First-principles data

| formula | system | theory | remark | result |
|---|---|---|---|---|
| Sn at a Σ = 13 (510)[001] symmetric tilt GB in body-centred cubic Mo | one solute atom per 0.76 nm² | r2SCAN | not checked against measurements | free-surface segregation energy from a substitutional site in bulk Mo (negative if bound) (solute at its most stable site on either fracture surface) -2.95 eV |
| titanium at the coincidence-lattice interface of molybdenum (110) with the nitrogen-terminated (0001) face of WC-type TaN | one solute atom per 1.05 nm², matched at 15:14 surface cells, rotated by 0.4°, TaN strained by 1.4% and -0.7% | r2SCAN | not checked against measurements; an idealized interface, with no sites tried inside the TaN; the fracture surfaces are metastable | free-surface segregation energy from a substitutional site in bulk Mo (negative if bound) (solute on the TaN fracture surface) -3.36 eV |